With r²SCAN, we obtain for a (11-20)-oriented rhombohedral CuAgCo2 surface (R3m, rhombohedral) (5.2 Å film) an average nearest-neighbour interatomic distance of 2.418 angstrom, a film thickness measured between the outermost atomic centers of 4.425 angstrom and a shortest nearest-neighbor distance of 2.292 angstrom.
Calculations on a (10-10)-oriented hexagonal AlMn3Nb2 surface (P63/mmc, hexagonal) (8.3 Å film) with PBEsol yield an average nearest-neighbour interatomic distance of 2.423 angstrom, a film thickness measured between the outermost atomic centers of 7.288 angstrom and a shortest nearest-neighbor distance of 1.976 angstrom.
Calculations on a (10-10) film of Ti6NiAs2 (about 12 Å thick (on the ordered crystal's own axes), with Nb for the outermost Ti) with PBEsol yield an average nearest-neighbour interatomic distance of 2.526 angstrom, an out-of-plane distance between the outermost atoms of 10.29 angstrom and a nearest-neighbor distance between a substituted site and the rest of the film of 2.612 angstrom.
Calculations on a (1 1 0)-oriented tetragonal AgZrHfMg surface (P4mm, tetragonal) (6.7 Å film) with r²SCAN yield an average nearest-neighbour interatomic distance of 2.873 angstrom, a film thickness measured between the outermost atomic centers of 4.512 angstrom and a shortest nearest-neighbor distance of 2.786 angstrom.
Calculations on a (1 0 0)-oriented tetragonal PtCoW2 surface (I4/mmm, tetragonal) (5.6 Å film) with r²SCAN yield an average nearest-neighbour interatomic distance of 2.612 angstrom, a film thickness measured between the outermost atomic centers of 3.690 angstrom and a shortest nearest-neighbor distance of 2.561 angstrom.
With PBEsol, we obtain for the (100) surface of CaAuBi2 (I4/mmm) (7.0 Å film) an average nearest-neighbour interatomic distance of 3.072 angstrom, a film thickness measured between the outermost atomic centers of 5.115 angstrom and a shortest nearest-neighbor distance of 2.907 angstrom.
Calculations on the (100) surface of Cu3InSe4 (I-42m) (14.0 Å film) with r²SCAN yield an average nearest-neighbour interatomic distance of 2.389 angstrom, a film thickness measured between the outermost atomic centers of 13.87 angstrom and a shortest nearest-neighbor distance of 2.282 angstrom.
Calculations on the (311) surface of fluorite-type PtSn2 (Fm-3m) (5.8 Å film) with r²SCAN yield an average nearest-neighbour interatomic distance of 2.696 angstrom, a film thickness measured between the outermost atomic centers of 4.659 angstrom and a shortest nearest-neighbor distance of 2.597 angstrom.
Calculations on a (10-10)-oriented hexagonal Cu6La2Sr surface (P6/mmm, hexagonal) (6.4 Å film) with r²SCAN yield an average nearest-neighbour interatomic distance of 2.650 angstrom, a film thickness measured between the outermost atomic centers of 4.170 angstrom and a shortest nearest-neighbor distance of 2.439 angstrom.
With r²SCAN, we obtain for a (0 0 1)-oriented monoclinic Al2PdLa2 surface (C2/m, monoclinic) (9.2 Å film) an average nearest-neighbour interatomic distance of 2.762 angstrom, a film thickness measured between the outermost atomic centers of 7.709 angstrom and a shortest nearest-neighbor distance of 2.547 angstrom.
Calculations on the (11-20) surface of MgCrF6 (P312) (12.0 Å film) with r²SCAN yield an average nearest-neighbour interatomic distance of 1.817 angstrom, a film thickness measured between the outermost atomic centers of 12.29 angstrom and a shortest nearest-neighbor distance of 1.680 angstrom.
Calculations on the (100) surface of NbMo2Al8 (C2/m) (13.6 Å film) with r²SCAN yield an average nearest-neighbour interatomic distance of 2.629 angstrom, a film thickness measured between the outermost atomic centers of 12.97 angstrom and a shortest nearest-neighbor distance of 2.559 angstrom.
With PBEsol, we obtain for a thin film exposing the (100) face of Ru2YbSi2 (about 8 Å thick, with Au for the outermost Ru) an average nearest-neighbour interatomic distance of 2.476 angstrom, an out-of-plane distance between the outermost atoms of 6.415 angstrom and a nearest-neighbor distance between a substituted site and the rest of the film of 2.365 angstrom.
Calculations on a (10-10)-oriented trigonal In4Cu5Ni3 surface (P-3m1, trigonal) (7.4 Å film) with r²SCAN yield an average nearest-neighbour interatomic distance of 2.524 angstrom, a film thickness measured between the outermost atomic centers of 6.180 angstrom and a shortest nearest-neighbor distance of 2.446 angstrom.
Calculations on the (001) surface of rock-salt AgCl (Fm-3m) (10.9 Å film) with r²SCAN yield an average nearest-neighbour interatomic distance of 2.741 angstrom, a film thickness measured between the outermost atomic centers of 8.489 angstrom and a shortest nearest-neighbor distance of 2.714 angstrom.
Calculations on a (0 1 0)-oriented monoclinic SnCuSbSe3 surface (P21/m, monoclinic) (10.0 Å film) with PBEsol yield an average nearest-neighbour interatomic distance of 2.554 angstrom, a film thickness measured between the outermost atomic centers of 8.801 angstrom and a shortest nearest-neighbor distance of 2.333 angstrom.
With r²SCAN, we obtain for a (1 1 0)-oriented tetragonal Ti5S4 surface (I4/m, tetragonal) (19.7 Å film) an average nearest-neighbour interatomic distance of 2.463 angstrom, a film thickness measured between the outermost atomic centers of 17.54 angstrom and a shortest nearest-neighbor distance of 2.438 angstrom.
Calculations on a (1 0 0)-oriented orthorhombic BaRbBr3 surface (Pmmn, orthorhombic) (12.2 Å film) with HSE06 yield an average nearest-neighbour interatomic distance of 3.224 angstrom, a film thickness measured between the outermost atomic centers of 11.72 angstrom and a shortest nearest-neighbor distance of 3.128 angstrom.
With PBEsol, we obtain for a thin film exposing the (100) face of Al2Ir2La (about 8 Å thick (on the ordered crystal's own axes), with Ga for the outermost Al) an average nearest-neighbour interatomic distance of 2.572 angstrom, an out-of-plane distance between the outermost atoms of 6.853 angstrom and a nearest-neighbor distance between a substituted site and the rest of the film of 2.490 angstrom.
With r²SCAN, we obtain for the (100) surface of ScAsS (P4/nmm) (7.3 Å film) an average nearest-neighbour interatomic distance of 2.497 angstrom, a film thickness measured between the outermost atomic centers of 6.150 angstrom and a shortest nearest-neighbor distance of 2.462 angstrom.
With r²SCAN, we obtain for a (1 1 0)-oriented cubic AlNiMoTa surface (F-43m, cubic) (4.3 Å film) an average nearest-neighbour interatomic distance of 2.477 angstrom, a film thickness measured between the outermost atomic centers of 2.429 angstrom and a shortest nearest-neighbor distance of 2.458 angstrom.
Calculations on a (11-20)-oriented trigonal CaCsSbBr6 surface (P312, trigonal) (11.0 Å film) with HSE06 yield an average nearest-neighbour interatomic distance of 2.832 angstrom, a film thickness measured between the outermost atomic centers of 10.40 angstrom and a shortest nearest-neighbor distance of 2.604 angstrom.
Calculations on a (11-20)-oriented trigonal CuMgS2 surface (P3m1, trigonal) (7.6 Å film) with r²SCAN yield an average nearest-neighbour interatomic distance of 2.264 angstrom, a film thickness measured between the outermost atomic centers of 6.375 angstrom and a shortest nearest-neighbor distance of 2.171 angstrom.
With r²SCAN, we obtain for a (10-10)-oriented hexagonal Zn3Ni2IrLa3 surface (P-62m, hexagonal) (18.5 Å film) an average nearest-neighbour interatomic distance of 2.726 angstrom, a film thickness measured between the outermost atomic centers of 17.43 angstrom and a shortest nearest-neighbor distance of 2.575 angstrom.
With PBEsol, we obtain for a thin film exposing the (100) face of In3Ru (about 10 Å thick, with Al for the outermost In) an average nearest-neighbour interatomic distance of 2.589 angstrom, an out-of-plane distance between the outermost atoms of 8.866 angstrom and a nearest-neighbor distance between a substituted site and the rest of the film of 2.422 angstrom.
Calculations on a (0001)-oriented hexagonal Mo3CsS3 surface (P63/m, hexagonal) (11.0 Å film) with r²SCAN yield an average nearest-neighbour interatomic distance of 2.620 angstrom, a film thickness measured between the outermost atomic centers of 8.840 angstrom and a shortest nearest-neighbor distance of 2.440 angstrom.
With r²SCAN, we obtain for a (1 0 0)-oriented orthorhombic Al3PtRu2 surface (Cmmm, orthorhombic) (8.4 Å film) an average nearest-neighbour interatomic distance of 2.562 angstrom, a film thickness measured between the outermost atomic centers of 6.356 angstrom and a shortest nearest-neighbor distance of 2.547 angstrom.
Calculations on a nanosheet of orthorhombic Sn2CaO3 (Pnma, orthorhombic) (1 layer) with HSE06+D3 yield an average nearest-neighbour interatomic distance of 2.119 angstrom, an out-of-plane distance between the outermost atoms of 4.081 angstrom, a lattice parameter along the a axis of 5.447 angstrom and a unit-cell parameter b of 5.743 angstrom.
Calculations on a (1 0 0)-oriented tetragonal Y4CSn2 surface (I4/mmm, tetragonal) (9.5 Å film) with r²SCAN yield an average nearest-neighbour interatomic distance of 2.652 angstrom, a film thickness measured between the outermost atomic centers of 7.603 angstrom and a shortest nearest-neighbor distance of 2.395 angstrom.
With HSE06, we obtain for a (1 1 0)-oriented orthorhombic Al2SSe2 surface (Imm2, orthorhombic) (10.8 Å film) an average nearest-neighbour interatomic distance of 2.250 angstrom, a film thickness measured between the outermost atomic centers of 9.885 angstrom and a shortest nearest-neighbor distance of 2.147 angstrom.
With r²SCAN, we obtain for a (1 1 0)-oriented tetragonal CuSrGe surface (I41md, tetragonal) (6.1 Å film) an average nearest-neighbour interatomic distance of 2.601 angstrom, a film thickness measured between the outermost atomic centers of 4.598 angstrom and a shortest nearest-neighbor distance of 2.310 angstrom.
Calculations on the (110) surface of Ca4AgCuN2 (Amm2) (7.1 Å film) with r²SCAN yield an average nearest-neighbour interatomic distance of 2.303 angstrom, a film thickness measured between the outermost atomic centers of 5.674 angstrom and a shortest nearest-neighbor distance of 1.773 angstrom.